An O atom (bonded to 3 In and 1 Zn; 2.94 Å from the defect) at an O vacancy with one H 2.3 Å away (charge -1; as H on metal; the missing O was bonded to 1 In and 2 Zn; the metals nearest to the vacant site are Zn at 1.5 Å, Zn at 1.6 Å, In at 1.8 Å, In at 3.0 Å and In at 3.7 Å) in amorphous In-Zn oxide (In:Zn = 5:1) was studied in LAK on r2SCAN geometries (remark: such values missed their lab check; a learned potential made the glass; it may ionize in a larger cell; metals trap two of the electrons, and in HSE06 such forms are almost never as stable as charge +1), where its ¹⁷O quadrupolar coupling constant C_Q equals 1.87 MHz.
Within HSE06 on r2SCAN+rVV10 geometries, tetragonal (P42/nmc) ZrO2 with Sr on 3.12% of the cation sites and Mo on 3.12% of the cation sites (stress-free, one quasi-random Zr30SrMoO64 cell) (remark: not checked against measurements) is found to have a calculated electronic band gap (counting any defect levels) of 3.74 eV.